Computed values

| compound | method | remark | hopping barrier along the step's foot [eV] | barrier for descending the step by a hop, from its upper edge [eV] | barrier for descending the step by exchange, from its upper edge [eV] |
|---|---|---|---|---|---|
| a single Mn adatom at an A step (with a square microfacet) of Ti(0001) | RPBE | the same calculation in r2SCAN+rVV10 missed its lab check on barriers; the adatom is metastable, as it's lower once it enters or rearranges the surface; it may sink or react before it hops; functionals disagree on its spin | 0.308 | 0.486 | 0.458 |
| single Zr adatom at a close-packed step of Ag(100) | RPBE | the same calculation in r2SCAN+rVV10 missed its lab check on barriers; the adatom is metastable, as it's lower once it enters or rearranges the surface; functionals disagree on its spin | 0.328 | 1.023 | 0.097 |
| Ti/Al(111) (single adatom, B step, triangular microfacet) | DFT-PBEsol | the same calculation in r2SCAN+rVV10 missed its lab check on barriers; the adatom is metastable, as it's lower once it enters or rearranges the surface; functionals disagree on its spin | 0.185 | 0.742 | 0.062 |
| single magnesium adatom at an A-type step, with its square microfacet, on Co(0001) | r2SCAN+rVV10 | this method missed its lab check on barriers | 0.050 | 0.698 | 0.766 |